Crystal, Symmetry, System, Functional, Remark, Result
reaction CoCp2* → Co(cyclo[CCHCHCHCH])(Cp)* + H* on Co/Si-terminated CoSi(100) precovered with 6.4 Cl per nm², -, 1.56 nm² cell, optB88-vdW//rev-vdW-DF2, the same calculation in rev-vdW-DF2 missed its lab check on clean surfaces' barriers; it binds differently on the clean surface, "transition-state destabilization relative to the clean surface, both energies referenced to the gas (positive = less stable) -0.37 eV"
SiH₂Cl₂ over fluorinated m-ZrO₂(001) (7.5 F_br per nm²), -, "coverage 0.93 per nm², intact", r2SCAN+rVV10, "at best metastable, as a reacted form is lower in r2SCAN+rVV10", shortest Cl-Zr bond length between adsorbate and surface 2.85 Å; largest change in d(Si–Cl) from the free to the adsorbed molecule 0.061 Å; largest change in d(Si–H) from the free to the adsorbed molecule -0.009 Å
reaction Ir(CH2CHCHCH2)(Cp)* → Ir(CH2CHCHCH2)* + (Cp)* on Ir(211) precovered with 5.5 H per nm², -, 1.82 nm² cell, optB88-vdW//rev-vdW-DF2, "the same calculation in rev-vdW-DF2 missed its lab check on clean surfaces' barriers; the barrier may be far too high, as the path may not begin at the reactant's lowest pose; the clean surface was searched harder than the layer; DFT didn't follow the whole path; the clean surface's value is doubtful; it binds differently on the clean surface", "transition-state destabilization relative to the clean surface, both energies referenced to the gas (positive = less stable) 2.54 eV"
polar orthorhombic (Pca21) Hf0.5Zr0.5O2 with Ba on 3.12% of the cation sites and compensating vacancies on 1.56% of the O sites, -, "(001) film at -1% biaxial strain, one quasi-random Zr16Hf15BaO63 cell, uniform polarization reversal through the tetragonal structure", r2SCAN, not checked against measurements, "barrier height for polarization switching 65.6 meV per formula unit; energy difference between the reversed and initial states at fixed dopant positions 52.3 meV per formula unit; ferroelectric polarization P_s along c, half of the total reversal 2P_s 48.4 μC/cm2"
"transition state 2 of the Si(OH)₃-OSi(OSiH₃)₃ + HF₂⁻ reaction in aqueous solution (Si–O scission, cluster model of SiO₂)", -, "3 further explicit waters, etchant at 1 mol/L, associative path; at this point: H transfer", ωB97M-V/SMD//B3LYP-D4, -, WBI of the Si–O bond to the leaving group 0.38; IAO net charge q(Si) of the central atom 1.91 e; q_IAO(leaving O) -0.91 e
diamond (C), -, "chromium on a lattice site, charge -1, spin 1/2, about D2d symmetry, nucleus: C with 4 C at 1.54 to 1.56 Å, 2.96 Å from the atom with the most spin, mean of 4 alike", PBEsol on HSE06 geometries, -, ¹³C Fermi contact term a 0.80 MHz; anisotropic ¹³C HFC A_aniso (A∥ = A_iso + 2A_aniso) 0.85 MHz; net spin within the atom's Voronoi cell 0.001 electrons
gas-phase ligand exchange between MoO₂Cl₂ and BBr₃ to form MoO₂BrCl and BBr₂Cl, -, -, transition-state theory with Eckart tunneling on ωB97M-V//ωB97X-D3(BJ), not checked against measurements, "log₁₀ reaction probability per collision (100 °C, high-pressure limit) -10.1; log₁₀ reaction probability per collision (200 °C, high-pressure limit) -9.2; log₁₀ reaction probability per collision (300 °C, high-pressure limit) -8.6; log₁₀ reaction probability per collision (400 °C, high-pressure limit) -8.2"
amorphous In-Ga-Zn oxide (In:Ga:Zn = 1:3:2), -, "Zn atom (bonded to 5 O; 3.65 Å from the defect) at an O vacancy (charge +2; the missing O was bonded to 1 In and 2 Ga; nearest metals Ga at 2.4 Å, In at 2.5 Å, Ga at 2.5 Å, Zn at 2.9 Å and Zn at 3.3 Å)", r2SCAN, such values missed their lab check; a learned potential made the glass, ⁶⁷Zn C_Q 14.2 MHz; η (EFG) 0.88
a-InZnO (In:Zn = 5:1), -, "O atom (neighbours Zn at 1.99 Å (which has 4 O), In at 2.09 Å (6 O), In at 2.18 Å (5 O), In at 2.41 Å (6 O); 2.6 Å from the defect) at interstitial H (charge -1; as H on metal; nearest metals In at 1.9 Å, In at 2.0 Å, In at 2.9 Å, In at 3.1 Å and In at 3.3 Å)", LAK on r2SCAN geometries, such values missed their lab check; a learned potential made the glass; usually not the lowest form at this charge; includes a lasting rearrangement of the glass, ¹⁷O quadrupolar coupling constant C_Q -4.16 MHz; η (EFG) 0.67
gas-phase TS for protolytic formation of Si(NH₂)₄ from SiCl(NH₂)₃ and NH₃ with release of HCl, -, "singlet path, step 1 of 2", ωB97X-D3(BJ), -, hydrogen–chlorine distance for the bond that the reaction forms 2.16 Å; Mayer bond order of the H–Cl bond formed in the reaction 0.14
"(0001) surface of GaN, three quarters of its topmost gallium atoms capped by NH₂ and the remainder by NH₃, after exchanging 8.6 NH₂ per square nanometer for chlorine", -, 1.05 nm² cell, r2SCAN+rVV10, the polar slab has an unscreened field, Q_Bader (mean) of added Cl bound to 1 Ga -0.61 e; ⟨d(Cl–Ga)⟩ for added Cl bonded to 1 Ga 2.179 Å
gaseous YH(NMe2)2, -, name: bis(dimethylamido)hydridoyttrium, binary-encounter-Bethe (BEB) theory on Hartree-Fock orbitals with an ωB97M-V threshold, not checked against measurements, total ionisation cross section σ_ion for 50 eV electrons 19.8 Å²; total ionisation cross section σ_ion for 70 eV electrons 20.8 Å²; total ionisation cross section σ_ion for 100 eV electrons 20.2 Å²; total ionisation cross section σ_ion for 200 eV electrons 15.9 Å²; total ionisation cross section σ_ion for 500 eV electrons 9.31 Å²; total ionisation cross section σ_ion for 1000 eV electrons 5.64 Å²
HfZrO4, Pc, "Al on Zr's site next to W on Hf's site, polar orthorhombic phase, Hf and Zr in alternate (001) planes, charge +2, spin 1/2, about C1 symmetry, nucleus: W with 7 O at 1.83 to 2.20 Å, part of the defect, 3.27 Å from the atom with the most spin", HSE06, transition-metal guests' couplings missed their lab check; the isotropic part lacks core polarization; in a test radical the isotropic part was over 25% off the all-electron value, axial part b of the tungsten-183 hyperfine interaction (A∥ = a_iso + 2b) 0.19 MHz
Al₃Sc, "Pm-3m, No. 221", "L12 structure, in shear on (110) along [001], other stresses relaxed", PBEsol, -, Cauchy shear stress τ under 1.4% shear deformation 1.13 GPa; Cauchy shear stress τ under 3.5% shear deformation 2.77 GPa; Cauchy shear stress τ under 7% shear deformation 5.29 GPa; Cauchy shear stress τ under 10.5% shear deformation 7.77 GPa; Cauchy shear stress τ under 14% shear deformation 10.1 GPa; Cauchy shear stress τ under 17.5% shear deformation 11.9 GPa
rutile TiO2, P42/mnm, "Ru on Ti's site, charge +3, spin 1/2, about Cs symmetry, nucleus: Ti with 6 O at 1.84 to 2.11 Å, 3.09 Å from the atom with the most spin, mean of 2 alike", PBEsol on HSE06 geometries, hardly checked against measurements for such a metal, ⁴⁷Ti isotropic hyperfine coupling constant -10.2 MHz; ⁴⁷Ti anisotropic hyperfine coupling b (A∥ = a + 2b) -1.99 MHz
zero-bias MIM junction of FE Hf₀.₅Zr₀.₅O₂(001) (Pca2_1) with W(110) on both sides, -, "8 cation planes thick, ordered alloy, bcc W strained to fit the film, abrupt single-domain model, polarization counted from cubic fluorite, with Ta in place of the metal of the electrode's first plane at its top interface, polarized toward the top interface", RPBE on r2SCAN+rVV10 geometries, the same calculation in HSE06 missed its lab check, electron barrier Φ_e at the interface with negative bound polarization charge 1.34 eV; n-type SBH (polarization into the interface) 1.26 eV; E_F − E_V at the interface that the polarisation points away from 2.81 eV; hole barrier Φ_h at the interface with positive bound polarization charge 2.89 eV
GaSb, "F-43m, No. 216", "O_Sb at the (110) APB, charge +1", HSE06 on r2SCAN geometries (VASP), "not checked against measurements; the charge may not stay on the guest; may be too low, as whole planes slid", "E_seg at the site nearest the fault plane, negative for binding 0.406 eV; minimum segregation energy among sites near the fault, negative if attractive -0.072 eV"
InAl3As4, P-43m, "S on As's site, an ordered alloy", DD-RSH-CAM, this method missed its lab check, transition level (1+/1-) above E_v 2.14 eV; transition level (1+/1-) below E_c 0.12 eV
gaseous Ru(O)H, -, name: hydridooxoruthenium, G0W0@ωB97X-D3(BJ)//ωB97X-D3(BJ), not checked against measurements, "IE of occupied level 7, numbered from the top with degenerate levels merged 11.9 eV; IE of occupied level 8, numbered from the top with degenerate levels merged 12.3 eV; IE of occupied level 9, numbered from the top with degenerate levels merged 12.4 eV; IE of occupied level 10, numbered from the top with degenerate levels merged 13.2 eV; IE of occupied level 11, numbered from the top with degenerate levels merged 14.0 eV; IE of occupied level 12, numbered from the top with degenerate levels merged 27.1 eV"
water-solvated [Hf(C₃H₆NO₃)(OH)₃(H₂O)] complex, -, "octahedral, singlet, ligand bound by 1 alcohol O and 1 carboxyl O, protonated at amine N; ligand, in any protonation state: L-serinate", ωB97M-V/SMD//B3LYP-D4 with 12 explicit outer waters, -, total intrinsic atomic orbital (IAO) charge on the outer waters -0.08 e
TaBr₅(a) → TaBr₄(a) + Br(a) on Al-terminated Al₃Ta(110) predosed to a coverage of 17.2 H atoms/nm², -, 1.4 nm² cell, harmonic transition-state theory on RPBE//rev-vdW-DF2, "the saddle has no imaginary mode on a rigid slab; the surface itself rearranges; the layer rearranges into a higher form than its reference, and a lower one may exist; the search may have missed a lower arrangement of the layer; may include a further rebuilding of the surface; any barrier to entering the layer is left out; the saddle is mainly another motion than the bond's breaking; may be too fast, as any rise to the separated fragments isn't counted", "log10(reaction probability per collision from the gas) at 300 °C, site blocking by the layer ignored -8.1"
a-InZnO (In:Zn = 1:5), -, "Zn atom (bonded to 4 O at 1.92 to 2.11 Å), defect-free, quenched sample 5", r2SCAN, such values missed their lab check; a learned potential made the glass, ⁶⁷Zn C_Q -23.5 MHz; η (EFG) 0.54
La-doped monoclinic Hf₀.₅Zr₀.₅O₂ (P21/c) with La on 12.5% of cation sites and charge-compensating vacancies on 3.12% of O sites, -, "clamped to the polar phase's (111) plane at +2% biaxial strain, in its own lowest orientation, one quasi-random Hf14Zr14La4O62 cell", PBEsol, not checked against measurements; the polar phase is strongly distorted, energy relative to the polar orthorhombic Pca2_1 film 10.4 meV per formula unit
galena (PbS), -, silver atom occupying a lead lattice site, r2SCAN+rVV10 with HSE06 band edges, this method missed its lab check, most positive stable charge 0.00 e; lowest value of q among the stable charge states -1 e